Computed values

| crystal | symmetry | case | method | result |
|---|---|---|---|---|
| Sc6WO12 | No. 148 | - | HSE06 | calculated band gap 4.68 eV |
| InGaSe3S2 | No. 9 | - | r²SCAN | calculated smallest valence-to-conduction band separation at the same k-point 1.93 eV |
| K2C2 | No. 142 | - | HSE06 | calculated band gap 4.52 eV |
| HgBe3F6 | R3m | gap: G0W0 | the Bethe-Salpeter equation (on r2SCAN's bands) | BSE binding energy of the lowest singlet exciton 1.936 eV; E(first bright exciton) − E(S_1) 0.000 meV; splitting between the lowest singlet and the first non-dark singlet 0.000 meV; total oscillator strength density of the lowest-lying bright exciton 0.29 per nm³; f_osc (first bright exciton, optimal polarization) 0.4 per nm³; ΔE_ST 1031.8 meV |
| YSi3O | No. 164 | temperature: 300 | Boltzmann equation in r2SCAN | average lattice thermal conductivity at 300 K from the Boltzmann transport equation with r2SCAN 17.10 W/(m K); mean phonon Γ/ω (r2SCAN, 300 K) 0.8 %; off-diagonal share of the lattice thermal conductivity at 300 K from r2SCAN Boltzmann transport 2.73 % |
| Dy3Au3Sb4 | No. 220 | - | r2SCAN, Reuss's bound at 300 K | r2SCAN-calculated K_Reuss at 300 K 84.2 GPa |
| YAuTe2 | No. 156 | - | HSE06 | calculated smallest valence-to-conduction band separation at the same k-point 1.24 eV; density 7.27 g/cm³; energy above the convex hull of competing phases 74 meV per atom |
| WSeS | P-6m2 | temperature: 300 | HSE06+D3 | highest principal lattice thermal conductivity at 300 K from the Peierls–Boltzmann equation with the HSE06 hybrid functional 115.44 W/(m K); isotopically pure mean κ_L at 300 K (HSE06, BTE) 94.50 W/(m K); relative contribution of four-phonon processes to the scattering of heat-carrying modes at 300 K, from the Boltzmann transport equation with HSE06 3.0 %; thermal-conductivity-weighted median phonon mean free path at 300 K from HSE06 BTE calculations 273.4 nm; aa component of the lattice thermal conductivity tensor at 300 K (phonon Boltzmann equation, DFT-HSE06) 115.44 W/(m K); phononic thermal conductivity κ_ph parallel to the crystallographic b axis at 300 K from the BTE at the HSE06 level 115.44 W/(m K) |
| AlC6As | P63mc | - | r²SCAN | static relative permittivity 7.4 |
| CuIrO2 | R-3m | temperature: 300 | HSE06 | highest principal lattice thermal conductivity at 300 K from the Peierls–Boltzmann equation with the HSE06 hybrid functional 118.92 W/(m K); isotopically pure mean κ_L at 300 K (HSE06, BTE) 109.98 W/(m K); relative contribution of four-phonon processes to the scattering of heat-carrying modes at 300 K, from the Boltzmann transport equation with HSE06 11.4 %; thermal-conductivity-weighted median phonon mean free path at 300 K from HSE06 BTE calculations 196.3 nm; aa component of the lattice thermal conductivity tensor at 300 K (phonon Boltzmann equation, DFT-HSE06) 118.92 W/(m K); phononic thermal conductivity κ_ph parallel to the crystallographic b axis at 300 K from the BTE at the HSE06 level 118.92 W/(m K) |
| Zr2TaBeB5 | No. 156 | - | r²SCAN | compression modulus 245 GPa |
| MnCoSi4 | No. 142 | (102) face, nonmagnetic calculation | r²SCAN | surface energy σ 1.79 J/m2 |
| Cs3TaNb2O6F6 | No. 7 | - | r2SCAN, of the electrons alone, at long wavelengths | double refraction 0.294; refractive index n 1.827 |
| MoOs3Si4 | No. 146 | - | r²SCAN | TDDFT reflectance at 58.4 nm 41.0 %; TDDFT reflectance at 30.4 nm 0.92 %; TD-DFT optical penetration depth δ_p at λ = 58.4 nm 7.4 nm; TD-DFT optical penetration depth δ_p at λ = 30.4 nm 19.7 nm |
| CaAl2C2 | No. 164 | - | r²SCAN | density 3.03 g/cm³; energy above the convex hull of competing phases -90 meV per atom; cohesive energy 5.26 eV per atom |
| NaRuO3 | Pnma | - | r²SCAN | maximum on-site magnetic moment 1.29 μ_B; μ_0M 0.00 T; energy by which FM order is favored over the best competing order -151 meV per magnetic atom |